Simulation summary

At the rev-vdW-DF2 + harmonic transition-state theory level, outward diffusion of O at the Al-terminated γ-TiAl(110) surface (indices of the four-atom cell, the most weakly bound atom of an adsorbed layer of 10.2 O atoms/nm² (7 per cell), with the others left on the surface, from its most stable site up to 2.15 Å deep to that on the surface) (remark: not checked against measurements; metastable, as a structure with another adatom moved lies lower; a lower minimum on the inner side makes the barrier from there higher; the saddle leads to a state with another adatom moved) shows a log10 of the rate constant in s⁻¹ (200 °C) of 6.6, a log10 of the rate constant in s⁻¹ (300 °C) of 7.8 and a log10 of the rate constant in s⁻¹ (400 °C) of 8.6. According to BEEF-vdW + harmonic transition-state theory on rescaled rev-vdW-DF2 geometries and vibrations, N diffusion into the stepped Ir(211) surface (5.5 N/nm² (4/cell), weakest-bound adatom, surface → subsurface (≤ 2.15 Å deep), most stable site of each, rest on the surface) (remark: not checked against measurements; metastable, as a structure with two adatoms bonded lies lower) has a log10 of the rate constant in s⁻¹ (200 °C) of -9.6, a log10 of the rate constant in s⁻¹ (300 °C) of -5.7 and a log10 of the rate constant in s⁻¹ (400 °C) of -3.0. At the rev-vdW-DF2 + harmonic transition-state theory level, B diffusion into the Al/Rh-terminated RhAl(110) surface (1.3 B nm⁻², initial state: lowest-energy site ≤ 2.15 Å deep, final state: lowest-energy site 2.15–4.3 Å deep) (remark: not checked against measurements) shows a log10 of the rate constant in s⁻¹ (200 °C) of -12.0, a log10 of the rate constant in s⁻¹ (300 °C) of -7.6 and a log10 of the rate constant in s⁻¹ (400 °C) of -4.6. At the BEEF-vdW + harmonic transition-state theory on rescaled rev-vdW-DF2 geometries and vibrations level, F out-diffusion at Si-terminated IrSi(011) (b<a<c axes, F at 1.3 atoms per nm², from the minimum-energy site in the 0–2.15 Å depth range to the minimum-energy site at the surface) (remark: not checked against measurements; a host atom moved far off its site; the saddle leads to a state with a displaced host atom) shows a log10 of the rate constant in s⁻¹ (200 °C) of -2.5, a log10 of the rate constant in s⁻¹ (300 °C) of 0.2 and a log10 of the rate constant in s⁻¹ (400 °C) of 2.0. According to r²SCAN+rVV10 + harmonic transition-state theory on rescaled rev-vdW-DF2 geometries and vibrations, outward diffusion of F at the Si-terminated C49-TiSi2(021) surface (axes a < c < b, 1.2 F atoms/nm², from its most stable site up to 2.37 Å deep to that on the surface) (remark: not checked against measurements; the real surface would probably be partly covered by its own adatoms; a host atom moved far off its site; metastable, as a structure with a displaced host atom lies lower) has a log10 of the rate constant in s⁻¹ (200 °C) of 9.4, a log10 of the rate constant in s⁻¹ (300 °C) of 10.0 and a log10 of the rate constant in s⁻¹ (400 °C) of 10.4. At the r²SCAN+rVV10 + harmonic transition-state theory on rescaled rev-vdW-DF2 geometries and vibrations level, N out-diffusion at Al-terminated Al<sub>3</sub>Ti(110) (absorbed N (up to 2.15 Å deep) to adsorbed, each in its lowest-energy site, 1.4 atoms/nm²) (remark: not checked against measurements) shows a log10 of the rate constant in s⁻¹ (200 °C) of 1.4, a log10 of the rate constant in s⁻¹ (300 °C) of 3.4 and a log10 of the rate constant in s⁻¹ (400 °C) of 4.8. At the transition-state theory on r²SCAN+rVV10 level, the reaction Si-O + NH3 → Si-NH2 + H-O of one molecule with one Si-O bond in amorphous Si<sub>30</sub>B<sub>8</sub>O<sub>72</sub> (borosilicate glass, 4 B : 15 Si) (one representative site, d(Si–O) = 1.61 Å, ∠Si–O–Si = 144°, attacked Si bound to 4 O, leaving O to 2 Si) (remark: not checked against measurements; the glass is a bond-switching model; may be several orders of magnitude too high; no tunnelling or back reaction) shows a log10 of the rate constant in s⁻¹ (once the molecule is beside the bond, 25 °C) of -21.4 and a log10 of the rate per bond in s⁻¹ (in equilibrium with the gas at 1 bar, 25 °C) of -21.5. At the transition-state theory on r²SCAN+rVV10 level, the reaction La-O + NH3 → La-NH2 + H-O of one molecule with one La-O bond in vitreous La<sub>2</sub>O<sub>3</sub> (one typical site: 2.36 Å bond, attacked La with 6 O neighbors, leaving O with 4 La neighbors, angles to the bond 100°, 120° and 133°) (remark: not checked against measurements; a learned potential made the glass; other bonds change too; may be several orders of magnitude too high; the search is unsure in glasses with a metal; includes the molecule's move from another atom, where it may react more easily; the attacked bond doesn't fully break; a higher saddle may lie on the way; no tunnelling or back reaction) shows a log10 of the rate constant in s⁻¹ (once the molecule is beside the bond, 25 °C) of 2.2. At the r²SCAN+rVV10 + harmonic transition-state theory on rescaled rev-vdW-DF2 geometries and vibrations level, S diffusion into the Si/Ti-terminated Ti<sub>5</sub>Si<sub>3</sub>(0001) surface (θ_S = 2.1 atoms/nm², lowest surface minimum → lowest subsurface minimum ≤ 2.15 Å deep) (remark: not checked against measurements; the slab may have a lower magnetic state) shows a log10 of the rate constant in s⁻¹ (200 °C) of -21.7, a log10 of the rate constant in s⁻¹ (300 °C) of -15.7 and a log10 of the rate constant in s⁻¹ (400 °C) of -11.5. At the BEEF-vdW + harmonic transition-state theory on rescaled rev-vdW-DF2 geometries and vibrations level, H out-diffusion at Si-terminated Mo<sub>3</sub>Si(110) (re-emergence of the weakest-bound H (10.3 nm⁻², 7/cell) from the most stable site up to 2.15 Å under the surface to the most stable surface site, other adatoms remaining on top, no tunneling) (remark: not checked against measurements; a lower route may have been missed) shows a log10 of the rate constant in s⁻¹ (200 °C) of 9.6, a log10 of the rate constant in s⁻¹ (300 °C) of 10.3 and a log10 of the rate constant in s⁻¹ (400 °C) of 10.7. According to transition-state theory on r²SCAN+rVV10, the reaction Nb-O + HF → Nb-F + H-O of one molecule with one Nb-O bond in vitreous Nb<sub>2</sub>O<sub>5</sub> (one representative site, d(Nb–O) = 1.83 Å, ∠Nb–O–Nb = 136°, attacked Nb bound to 5 O, leaving O to 2 Nb) (remark: not checked against measurements; a learned potential made the glass; other bonds change too; may be several orders of magnitude too high; the search is unsure in glasses with a metal; the attacked bond doesn't fully break; a higher saddle may lie on the way; no tunnelling or back reaction) has a log10 of the rate constant in s⁻¹ (once the molecule is beside the bond, 25 °C) of -2.0 and a log10 of the rate per bond in s⁻¹ (in equilibrium with the gas at 1 bar, 25 °C) of -2.0. At the r²SCAN+rVV10 + harmonic transition-state theory on rescaled rev-vdW-DF2 geometries and vibrations level, outward diffusion of N at the Al/Ru-terminated RuAl(110) surface (the most weakly bound atom of an adsorbed layer of 5.3 N atoms/nm² (4 per cell), with the others left on the surface, from its most stable site up to 2.15 Å deep to that on the surface) (remark: not checked against measurements; the slab may have a lower magnetic state) shows a log10 of the rate constant in s⁻¹ (200 °C) of 7.2, a log10 of the rate constant in s⁻¹ (300 °C) of 8.2 and a log10 of the rate constant in s⁻¹ (400 °C) of 8.9. At the transition-state theory on r²SCAN+rVV10 level, the reaction Ta-N + H2 → Ta-H + H-N of one molecule with one Ta-N bond in vitreous Ta<sub>3</sub>N<sub>5</sub> (one typical site: 2.15 Å bond, attacked Ta with 6 N neighbors, leaving N with 4 Ta neighbors, angles to the bond 77°, 103° and 163°) (remark: not checked against measurements; a learned potential made the glass; other bonds change too; the search is unsure in glasses with a metal; the attacked bond doesn't fully break; no tunnelling or back reaction) shows a log10 of the rate constant in s⁻¹ (once the molecule is beside the bond, 400 °C) of 12.1, a log10 of the rate per bond in s⁻¹ (in equilibrium with the gas at 1 bar, 400 °C) of -7.8, a log10 of the rate constant in s⁻¹ (once the molecule is beside the bond, 900 °C) of 12.4 and a log10 of the rate per bond in s⁻¹ (in equilibrium with the gas at 1 bar, 900 °C) of -1.9. At the r²SCAN+rVV10 + harmonic transition-state theory on rescaled rev-vdW-DF2 geometries and vibrations level, migration of the Cl atom deeper into Ru at its (0001) surface (1.7 Cl atoms/nm², from the most stable surface site to the most stable site 2.15–4.3 Å below the surface) (remark: not checked against measurements; rough, as the saddle is mainly a motion of other atoms; the saddle leads to a state with a displaced host atom) shows a log10 of the rate constant in s⁻¹ (200 °C) of -89.3, a log10 of the rate constant in s⁻¹ (300 °C) of -71.6 and a log10 of the rate constant in s⁻¹ (400 °C) of -59.2. According to rev-vdW-DF2 + harmonic transition-state theory, migration of the O atom deeper into W at its (100) surface (1.2 O nm⁻², initial state: lowest-energy site ≤ 2.15 Å deep, final state: lowest-energy site 2.15–4.3 Å deep) (remark: this method missed its lab check) has a log10 of the rate constant in s⁻¹ (200 °C) of 5.9, a log10 of the rate constant in s⁻¹ (300 °C) of 7.1 and a log10 of the rate constant in s⁻¹ (400 °C) of 7.9. According to r²SCAN+rVV10 + harmonic transition-state theory on rescaled rev-vdW-DF2 geometries and vibrations, outward diffusion of N at the Al/Ni-terminated NiAl(110) surface (the most weakly bound atom of an adsorbed layer of 5.7 N atoms/nm² (4 per cell), with the others left on the surface, from its most stable site up to 2.15 Å deep to that on the surface) (remark: not checked against measurements) has a log10 of the rate constant in s⁻¹ (200 °C) of 2.8, a log10 of the rate constant in s⁻¹ (300 °C) of 4.6 and a log10 of the rate constant in s⁻¹ (400 °C) of 5.8. At the transition-state theory on r²SCAN+rVV10 level, the reaction Ge-S + HBr → Ge-Br + H-S of one molecule with one Ge-S bond in amorphous GeS2 (at one 2.21 Å bond picked as typical, with the attacked Ge bonded to 4 S, and the leaving S to 2 Ge at an angle of 98° to the bond) (remark: not checked against measurements; a learned potential made the glass; may be several orders of magnitude too high; leaves out any barrier to the bond's final parting; no tunnelling or back reaction) shows a log10 of the rate constant in s⁻¹ (once the molecule is beside the bond, 25 °C) of 1.1 and a log10 of the rate per bond in s⁻¹ (in equilibrium with the gas at 1 bar, 25 °C) of -13.7. According to transition-state theory on r²SCAN+rVV10, the reaction Si-O + HCl → Si-Cl + H-O of one molecule with one Si-O bond in SiOCN glass (H atomic fraction 11%, model stoichiometry Si<sub>40</sub>O<sub>40</sub>N<sub>18</sub>C<sub>10</sub>H<sub>14</sub>) (one representative site, d(Si–O) = 1.6 Å, ∠Si–O–Si = 142°, attacked Si bound to 4 O, leaving O to 2 Si) (remark: not checked against measurements; the glass is a bond-switching model; may be several orders of magnitude too high; the attacked bond doesn't fully break; no tunnelling or back reaction) has a log10 of the rate constant in s⁻¹ (once the molecule is beside the bond, 25 °C) of -18.9 and a log10 of the rate per bond in s⁻¹ (in equilibrium with the gas at 1 bar, 25 °C) of -23.2. At the r²SCAN+rVV10 + harmonic transition-state theory on rescaled rev-vdW-DF2 geometries and vibrations level, C out-diffusion at Sc-terminated ScSi(010) (axes c < a < b, 1.7 C atoms/nm², from its most stable site 2.15 to 4.3 Å deep to that up to 2.15 Å deep) (remark: not checked against measurements; run without spin, though it may be magnetic) shows a log10 of the rate constant in s⁻¹ (200 °C) of -4.5, a log10 of the rate constant in s⁻¹ (300 °C) of -1.5 and a log10 of the rate constant in s⁻¹ (400 °C) of 0.7. According to transition-state theory on r²SCAN+rVV10, the reaction Si-H + HCl → Si-Cl + H2 of one molecule with one Si-H bond in non-crystalline SiCN hydrogenated to 21 at.% H (cell formula Si<sub>46</sub>N<sub>32</sub>C<sub>26</sub>H<sub>28</sub>) (r(Si–H) = 1.49 Å, one bond selected for low E<sub>TS</sub>, attacked Si CN = 1 (H) + 3 (C), leaving H CN = 1 (Si)) (remark: not checked against measurements; the glass is a bond-switching model; this glass's gap and easiest reactions may be those of defects; no tunnelling or back reaction) has a log10 of the rate constant in s⁻¹ (once the molecule is beside the bond, 400 °C) of 5.5, a log10 of the rate per bond in s⁻¹ (in equilibrium with the gas at 1 bar, 400 °C) of 0.1, a log10 of the rate constant in s⁻¹ (once the molecule is beside the bond, 900 °C) of 8.6 and a log10 of the rate per bond in s⁻¹ (in equilibrium with the gas at 1 bar, 900 °C) of 2.8. According to transition-state theory on r²SCAN+rVV10, the reaction Hf-N + H2 → Hf-H + H-N of one molecule with one Hf-N bond in amorphous Hf2Si2O5N2 (at one 2.22 Å bond picked as typical, with the attacked Hf bonded to 3 O and 4 N, and the leaving N to 4 Hf at angles of 94°, 112° and 113° to the bond) (remark: not checked against measurements; a learned potential made the glass; other bonds change too; may be several orders of magnitude too high; the search is unsure in glasses with a metal; the attacked bond doesn't fully break; no tunnelling or back reaction) has a log10 of the rate constant in s⁻¹ (once the molecule is beside the bond, 25 °C) of -22.5. At the RPBE + harmonic transition-state theory on rescaled rev-vdW-DF2 geometries and vibrations level, inward diffusion of O at the Mo/Si-terminated tetragonal MoSi2(110) surface (the most weakly bound atom of an adsorbed layer of 5.6 O atoms/nm² (3 per cell), with the others left on the surface, from its most stable site on the surface to that up to 2.15 Å deep) (remark: not checked against measurements; the saddle leads to a state with another adatom moved) shows a log10 of the rate constant in s⁻¹ (200 °C) of -9.0, a log10 of the rate constant in s⁻¹ (300 °C) of -5.2 and a log10 of the rate constant in s⁻¹ (400 °C) of -2.4. At the transition-state theory on r²SCAN+rVV10 level, the reaction La-O + CH3OH → La-OCH3 + H-O of one molecule with one La-O bond in vitreous La<sub>2</sub>Si<sub>2</sub>O<sub>7</sub> (one scissile bond of 2.36 Å picked for a low-energy TS, attacked La centre bearing 6 O, departing O bearing 1 Si and 2 La at 101° and 165° to the scissile bond) (remark: not checked against measurements; a learned potential made the glass; other bonds change too; may be several orders of magnitude too high; the search is unsure in glasses with a metal; no tunnelling or back reaction) shows a log10 of the rate constant in s⁻¹ (once the molecule is beside the bond, 25 °C) of 6.1 and a log10 of the rate per bond in s⁻¹ (in equilibrium with the gas at 1 bar, 25 °C) of 6.1. According to r²SCAN+rVV10 + harmonic transition-state theory on rescaled rev-vdW-DF2 geometries and vibrations, migration of the H atom deeper into Pd at its (111) surface (H adlayer of 10.1 atoms nm⁻² (6 per cell), least tightly bound atom moving from its most stable site on the surface into the most stable site in the top 2.15 Å, others staying on the surface, no tunneling) (remark: not checked against measurements) has a log10 of the rate constant in s⁻¹ (200 °C) of 8.1, a log10 of the rate constant in s⁻¹ (300 °C) of 8.9 and a log10 of the rate constant in s⁻¹ (400 °C) of 9.6. According to transition-state theory on r²SCAN+rVV10, the reaction Si-O + H2 → Si-H + H-O of one molecule with one Si-O bond in a-SiOₓ (x = 1.5, Si<sub>44</sub>O<sub>66</sub> model) (single bond of length 1.66 Å chosen for a low saddle-point energy, nearest neighbours 2 O and 2 Si for the attacked Si and 2 Si for the leaving O, angle at the latter 147°) (remark: not checked against measurements; the glass is a bond-switching model; may be several orders of magnitude too high; no tunnelling or back reaction) has a log10 of the rate constant in s⁻¹ (once the molecule is beside the bond, 25 °C) of -22.5 and a log10 of the rate per bond in s⁻¹ (in equilibrium with the gas at 1 bar, 25 °C) of -24.6. At the r²SCAN+rVV10 + harmonic transition-state theory on rescaled rev-vdW-DF2 geometries and vibrations level, near-surface diffusion of F away from the bulk in Co/Si-terminated CoSi(100) (5.1 F/nm² adlayer (4 per cell), initial state: weakest-bound atom at its most stable site up to 2.15 Å deep, final state: at its most stable surface site, others adsorbed throughout) (remark: not checked against measurements; the slab may have a lower magnetic state; the saddle leads to a state with another adatom moved) shows a log10 of the rate constant in s⁻¹ (200 °C) of 12.0, a log10 of the rate constant in s⁻¹ (300 °C) of 12.2 and a log10 of the rate constant in s⁻¹ (400 °C) of 12.3. At the rev-vdW-DF2 + harmonic transition-state theory level, outward diffusion of F at the Ti(0001) surface (1.9 F atoms/nm², from its most stable site up to 2.15 Å deep to that on the surface) (remark: not checked against measurements; magnetic, but relaxed without spin) shows a log10 of the rate constant in s⁻¹ (200 °C) of 11.0, a log10 of the rate constant in s⁻¹ (300 °C) of 11.3 and a log10 of the rate constant in s⁻¹ (400 °C) of 11.6. According to BEEF-vdW + harmonic transition-state theory on rescaled rev-vdW-DF2 geometries and vibrations, inward diffusion of H at the ferromagnetic Ni(111) surface (the most weakly bound atom of an adsorbed layer of 14.7 H atoms/nm² (7 per cell), with the others left on the surface, from its most stable site on the surface to that up to 2.15 Å deep, no tunneling) (remark: not checked against measurements; the saddle leads to a state with another adatom moved) has a log10 of the rate constant in s⁻¹ (200 °C) of 5.8, a log10 of the rate constant in s⁻¹ (300 °C) of 7.1 and a log10 of the rate constant in s⁻¹ (400 °C) of 8.0. According to RPBE + harmonic transition-state theory on rescaled rev-vdW-DF2 geometries and vibrations, F diffusion into the Si/Ti-terminated TiSi(210) surface (axes b < c < a, 1.0 F atoms/nm², from its most stable site on the surface to that up to 2.15 Å deep) (remark: not checked against measurements) has a log10 of the rate constant in s⁻¹ (200 °C) of -24.7, a log10 of the rate constant in s⁻¹ (300 °C) of -18.3 and a log10 of the rate constant in s⁻¹ (400 °C) of -13.8. At the transition-state theory on r²SCAN+rVV10 level, the reaction Ge-O + HCl → Ge-Cl + H-O of one molecule with one Ge-O bond in vitreous GeO<sub>2</sub> (one scissile bond of 1.75 Å selected for a low-lying transition state, with 4 O around the target Ge and 2 Ge around the leaving O, whose other bond is at 128° to it) (remark: not checked against measurements; a learned potential made the glass; other bonds change too; may be several orders of magnitude too high; the highest of 2 saddles; rough, as the saddle's unstable mode wasn't resolved; a higher saddle may lie on the way; no tunnelling or back reaction) shows a log10 of the rate constant in s⁻¹ (once the molecule is beside the bond, 25 °C) of 2.8 and a log10 of the rate per bond in s⁻¹ (in equilibrium with the gas at 1 bar, 25 °C) of 2.8. According to BEEF-vdW + harmonic transition-state theory on rescaled rev-vdW-DF2 geometries and vibrations, O diffusion into the Si-terminated ZrSi<sub>2</sub>(021) surface (lattice axes ordered c < a < b, the least strongly bound of 4.9 O/nm² adsorbed atoms (3 per cell), the others staying on the surface, from its preferred surface site down to its preferred site in the top 2.58 Å) (remark: not checked against measurements) has a log10 of the rate constant in s⁻¹ (200 °C) of -7.1, a log10 of the rate constant in s⁻¹ (300 °C) of -3.6 and a log10 of the rate constant in s⁻¹ (400 °C) of -1.1. At the transition-state theory on r²SCAN+rVV10 level, the reaction Al-N + H2 → Al-H + H-N of one molecule with one Al-N bond in vitreous Al<sub>3</sub>O<sub>3</sub>N (at one 1.92 Å Al–N bond selected for a low transition-state energy, attacked Al coordinated by 1 O and 3 N, leaving N by 4 Al at 101°, 106° and 133° to that bond) (remark: not checked against measurements; a learned potential made the glass; other bonds change too; may be several orders of magnitude too high; the search is unsure in glasses with a metal; no tunnelling or back reaction) shows a log10 of the rate constant in s⁻¹ (once the molecule is beside the bond, 25 °C) of -0.6 and a log10 of the rate per bond in s⁻¹ (in equilibrium with the gas at 1 bar, 25 °C) of -19.8.